{"formula": "host O atom near the interface of a-Al₂O₃ on a-InGaZnO₄", "case": "3.8 Å into the amorphous InGaZnO4 from interface 1, total charge +1, reaction: O-H → H on another O, sought towards the channel's middle", "xc": "HISS + transition-state theory with a kT/h prefactor", "remark": "one path at one site in one model; the reactants have a lower arrangement; not checked against measurements", "common logarithm of the forward rate coefficient in s⁻¹, with zero-point correction, at 125 °C": 6.9, "common logarithm of the forward rate coefficient in s⁻¹, with zero-point correction, at 400 °C": 9.6}
{"formula": "an O vacancy near the interface of amorphous Al2O3 on amorphous InGa3Zn2O8", "case": "0.7 Å into the amorphous Al2O3 from interface 1, total charge +2, reaction: H in the O vacancy + H on a nearby anion → the vacancy + H2", "xc": "HSE06 + transition-state theory with a kT/h prefactor", "remark": "one path at one site in one model; not checked against measurements", "common logarithm of the forward rate coefficient in s⁻¹, with zero-point correction, at 125 °C": 4.0, "common logarithm of the forward rate coefficient in s⁻¹, with zero-point correction, at 400 °C": 7.9, "log10 of the backward rate constant in s⁻¹, including ZPE correction, at 125 °C": 6.9, "log10 of the backward rate constant in s⁻¹, including ZPE correction, at 400 °C": 9.6}
{"formula": "an O vacancy near the interface of amorphous HfO2 on amorphous InGaZn4O7", "case": "6.6 Å into the amorphous InGaZn4O7 from interface 2, total charge +1, reaction: H in the O vacancy → the vacancy + H on a nearby anion", "xc": "r2SCAN + transition-state theory with a kT/h prefactor", "remark": "one path at one site in one model; an end point may not be fully relaxed; the path dips below its start; not checked against measurements", "common logarithm of the forward rate coefficient in s⁻¹, with zero-point correction, at 125 °C": -2.4, "common logarithm of the forward rate coefficient in s⁻¹, with zero-point correction, at 400 °C": 4.1}
{"formula": "Si DB with three O nearest neighbours near the Si(001)/SiO₂ interface (model #2)", "case": "2.6 Å into the amorphous SiO2 from interface 1, total charge 0, reaction: Si• + NH3 → Si-NH2 + H", "xc": "HISS + transition-state theory with a kT/h prefactor", "remark": "one path at one site in one model; the released atom ends up bonded, not free; an end point may not be fully relaxed; a higher saddle may be missing; more than one step, with one saddle converged; not checked against measurements", "common logarithm of the forward rate coefficient in s⁻¹, with zero-point correction, at 125 °C": 6.9, "common logarithm of the forward rate coefficient in s⁻¹, with zero-point correction, at 400 °C": 9.6}